Calculated properties

| crystal | symmetry | system | theory | result | observed |
|---|---|---|---|---|---|
| Li$_4$CoGa$_2$ | R-3m | spin-unpolarized | r²SCAN | atomic volume 14 A^3/atom | - |
| NaAu4Ga2 | P21/c | - | r2SCAN+rVV10 | transport spin polarization (negative if minority spins dominate) 0.00 %; √⟨v_F²⟩ 6.96 10⁵ m/s; lowest plasma frequency ω$_p$ along any direction 3.30 eV; resistivity–MFP product 25.4 10⁻¹⁶ Ω m²; product of bulk resistivity and mean free path along the most favourable axis 21.5 10⁻¹⁶ Ω m²; highest ρλ among the transport axes 32.9 10⁻¹⁶ Ω m² | - |
| CsRbCdSnTe4 | Fdd2 | temperature: 300 | r2SCAN+rVV10 | κ$_L$ along c at 300 K (r2SCAN-BTE) 0.23 W/m-K | - |
| Co4Ni4Pd | I4/mmm | - | r²SCAN | E$_f$ 0.0 eV per atom | - |
| Mn$_2$Fe$_3$Co$_3$ | Pmmm | - | r²SCAN | compression modulus 162 GPa | - |
| Ca$_2$Pd$_6$B | Fm-3m | - | r²SCAN | density ρ 8.46 g/cc; decomposition energy ΔE$_d$ (compound minus competing phases) -86 meV atom⁻¹; E$_{coh}$ 4.58 eV per atom; Fermi-level density of states 0.21 per eV per atom | - |
| CuAu-I Ga$_{0.5}$Al$_{0.5}$As | - | temperature: 300 | HSE06 | lattice thermal cond. κ$_{latt}$ ∥ c (T = 300 K, HSE06, Boltzmann eq.) 39.26 W/m-K | Ga0.5Al0.5As (alloy, F-43m): thermal conductivity 11 W/(m K) (alloy) |
| Rh$_5$Si$_3$ | Pbam | (121) surface | r²SCAN | surface energy γ 2.0 J/m^2 | - |
| HgCd2 | P63/mmc | (11-22) surface | r2SCAN+rVV10 | work function φ 4.2 eV | - |
| chalcopyrite MgSnSb$_2$ | - | temperature: 900, bands: hse06, carriers: holes, doping: 19 | strained cells' stresses (r2SCAN) | longitudinal modulus used as AMSET input 65 GPa | - |
| KNa9(CN2)4(N3)2 | P4/mmm | - | r²SCAN | magnetic moment 0.0 Bohr magnetons per atom | - |
| Mn$_4$FeCoAs$_4$ | I222 | - | r²SCAN | magnetic moment 0.0 Bohr magnetons per atom | - |